Task: estimate the ωB97X-D3(BJ) result for the BBr$_{2}$NH$_{2}$ + NH$_{3}$ → BBr(NH$_{2}$)$_{2}$ + HBr TS (protolysis, gas phase) (along the singlet reaction coordinate).
Answer: breaking B–Br bond length 2.83 Å, MBO of the breaking B–Br bond 0.39, breaking H–N bond length 1.08 Å, MBO of the breaking H–N bond 0.74, length of the developing boron–nitrogen bond 1.55 Å and Mayer bond order between the bond-forming B and N atoms 0.98